Simulation summary

We ran r2SCAN on r2SCAN+rVV10 geometries on a freestanding (011)-oriented monoclinic Hf<sub>0.5</sub>Zr<sub>0.5</sub>O<sub>2</sub> (P21/c) thin film with a thickness of 8 cation layers (Hf and Zr in alternate planes, with 3 H2O taken up on each face per 38 Å² cell) (remark: not checked against measurements; sensitive to the arrangement of H) and found that its magnitude of the difference between its faces' vacuum levels is 0.05 eV.

We ran PBEsol on r2SCAN+rVV10 geometries on a T-phase (P42/nmc) HfO<sub>2</sub> (112) film with 8 layers of metal ions and vacuum on both sides (indexed on a 3.6 × 3.6 × 5.2 Å cell, with 1 NH3 taken up on each face per 36 Å² cell) (remark: not checked against measurements; it may have no barrier to the lower form; sensitive to the arrangement of H; only metastable) and found that its magnitude of the difference between its faces' vacuum levels is 0.02 eV.

We ran PBEsol on r2SCAN+rVV10 geometries on an unsupported (001) thin film of β-phase (C2/m) Ga<sub>2</sub>O<sub>3</sub> with a thickness of 6 cation layers (indexed on a 12.2 × 3.0 × 5.8 Å cell, 2×1 cell, with 1 NH3 taken up on each face per 37 Å² cell) (remark: not checked against measurements; sensitive to the arrangement of H) and found that its magnitude of the difference between its faces' vacuum levels is 0.00 eV.

When a free-standing (001) film of 6 cation layers cut from monoclinic (P21/c) ZrO2 (with 2 NH3 taken up on each face per 27 Å² cell) is calculated with r2SCAN on r2SCAN+rVV10 geometries (remark: not checked against measurements; sensitive to the arrangement of H), the magnitude of the difference between its faces' vacuum levels is 0.00 eV.

We ran r2SCAN on r2SCAN+rVV10 geometries on a free-standing (110) film of 12 cation layers cut from anatase (I41/amd) TiO2 (with 1 H2O taken up on each face per 25 Å² cell) (remark: not checked against measurements; sensitive to the arrangement of H) and found that its magnitude of the difference between its faces' vacuum levels is 0.00 eV.

We ran PBEsol on r2SCAN+rVV10 geometries on a freestanding Al<sub>2</sub>O<sub>3</sub> thin film with (001) surfaces and 6 cation layers derived from the bulk θ structure (C2/m) (indexed on a 11.8 × 2.9 × 5.6 Å cell, 2×1 cell, with 1 NH3 taken up on each face per 34 Å² cell) (remark: not checked against measurements; sensitive to the arrangement of H) and found that its magnitude of the difference between its faces' vacuum levels is 0.00 eV.